DFT-r2SCAN run on Mg₂GeSiN₄ (Pmn2₁, #31) finished: bulk modulus = 174 GPa